We ran r2SCAN on polar orthorhombic (Pca21) Hf0.5Zr0.5O2 with Y on 18.8% of the cation sites and compensating vacancies on 4.69% of the O sites (stress-free, one quasi-random Hf13Zr13Y6O61 cell, single domain, axis 1 the long one and 3 along the polarization as counted from fluorite) (remark: not checked against measurements; the polar phase is strongly distorted; a more distorted form of the stress-free polar phase is lower) and found that its elastic stiffness C44 is 70 GPa, its elastic stiffness C55 is 61 GPa and its elastic stiffness C66 is 85 GPa.
When the gas-phase dissociation ZnEt(OtBu)⁺ → ZnEt + OtBu⁺ (rearranged) is calculated with ωB97M-V//ωB97X-D3(BJ) (remark: not checked against measurements), the 0 K dissociation energy is 0.98 eV.
We ran LAK ΔSCF on r²SCAN geometries on an amorphous ternary oxide containing indium and zinc in a mole ratio of 5 to 1 (quenched, defect-free, sample ID 2) (remark: such values missed their lab check; a learned potential made the glass) and found that its Δ(ΔBE) vs. crystalline In2O3 (mean O 1s BE minus mean In 3d BE) is -0.17 eV and its Δ(ΔBE) vs. crystalline ZnO (mean O 1s BE minus mean Zn 2p BE) is -0.35 eV.
We ran PBEsol on HSE06 geometries on interstitial O in hexagonal La2O3 (P-3m1) (charge +1, spin 1/2, about Ci symmetry, nucleus: La with 7 O at 2.29 to 2.73 Å, 2.58 Å from the atom with the most spin, mean of 2 alike) (remark: this charge is never the stable one; the isotropic part lacks core polarization) and found that its isotropic part of the ¹³⁹La hyperfine tensor is -7.38 MHz and its ¹³⁹La dipolar hyperfine term A_dip (A∥ = A_iso + 2A_dip) is 1.40 MHz.
When H/HfSi(210) (adatom, Si-terminated surface, b < c < a) is calculated with r²SCAN+rVV10//rev-vdW-DF2 (remark: the same calculation in rev-vdW-DF2 missed its lab check), the formation energy relative to H2(g) is -0.27 eV.
When wz-GaN:Mg,Ge with 4.17% Mg and 4.17% Ge as percentages of all cation sites (zero pressure, one Ga44Mg2Ge2N48 SQS) is calculated with HSE06 (remark: the same calculation in r2SCAN+rVV10 missed its lab check), the electronic dielectric constant in the basal plane is 5.05 and the high-frequency dielectric constant parallel to the c axis is 5.19.
We ran rev-vdW-DF2 on solid Zr(C5H5)2(Me)Cl (molecular crystal, P21/c, Z = 4 (primitive cell), ordered model of the disordered structure) (remark: this method missed its lab check on differences between like compounds; this functional's sublimation energies depend on the pseudopotentials) and found that its E_sub (no ZPE or thermal corrections) is 104.4 kJ mol⁻¹, its latent heat of sublimation at 298 K, estimated by subtracting 2RT from the static energy is 99.5 kJ mol⁻¹, its cohesive energy of the crystal relative to unrelaxed molecules is 109.8 kJ mol⁻¹ and its single-molecule energy change on optimisation in vacuo from the solid-state geometry is -5.4 kJ mol⁻¹.
When gaseous Ge(OMe) (name: methoxogermanium) is calculated with ωB97X-D3(BJ), the vibrational zero-point energy is 1.130 eV, the ω_min (harmonic) is 131 cm⁻¹ and the highest normal-mode frequency (harmonic) is 3118 cm⁻¹.